First-principles data

| Formula | Case | Method | Remark | Formed Ge-Ge bond length in the final state (FS) [Å] | Product-state bond length of the newly formed H–Ge bond [Å] |
|---|---|---|---|---|---|
| adsorbate-free Ge(001)-(2×1) | reaction GeH3C4H9(g) → GeH2C4H9* + H* (dissociative adsorption) at neighbouring atoms of two dimers in one row (bare Ge and bare Ge), slab model with a 2.56 nm² lateral cell | r2SCAN+rVV10 | a state with two lone dangling bonds may have a lower, spin-polarized form | 2.42 | 1.55 |